rhombohedral ReSSe (space group R3m) by WC -> density of electronic states g(E) within roughly 0.2 eV on either side of the Fermi level 0.741 states/eV per atom, mean Fermi speed 3.293 10⁵ m/s
tetragonal NiFe₂Si (space group P4/mmm) by r²SCAN+SOC -> density of electronic states g(E) within roughly 0.2 eV on either side of the Fermi level 0.530 states/eV per atom, highest spin magnetic moment among all atomic sites 2.583 μB, largest single-atom μ_orb (magnitude) 0.039 μB
monoclinic Nb₄Ta₂Mo (space group C2/m) by r2SCAN -> density of electronic states g(E) within roughly 0.2 eV on either side of the Fermi level 1.101 states/eV per atom
FeNi7 (space group P-6m2) by r2SCAN -> density of electronic states g(E) within roughly 0.2 eV on either side of the Fermi level 1.226 states/eV per atom, degree of spin polarisation around E_F -77.84 %, highest spin magnetic moment among all atomic sites 3.183 μB